Calculated properties

SrIn2O4 (C2/m) | r2SCAN+D3(BJ) | mean distance between the indium site and the 4 closest atoms: 2.202 angstrom
Ga8In4AsPSb10 (Cm) | r²SCAN | mean distance between the indium site and the 4 closest atoms: 2.773 angstrom
CsInSe2 (C2/c) | r²SCAN | mean distance between the indium site and the 4 closest atoms: 2.609 angstrom
LiCuIn2Se2S2 (C2) | HSE | mean distance between the indium site and the 4 closest atoms: 2.537 angstrom